compound	space group	case	functional	remark	isotropic hyperfine parameter a for ²⁷Al [MHz]	axial hyperfine coupling constant b of ²⁷Al with A∥ = a + 2b [MHz]
alpha-Al2O3	R-3c	interstitial N, charge 0, spin 1/2, about C1 symmetry, nucleus: Al with 5 O at 1.80 to 2.00 Å and 1 N at 2.04 Å, 2.04 Å from the atom with the most spin	DD-PBE0 on HSE06 geometries	the isotropic part lacks core polarization	45.8	7.13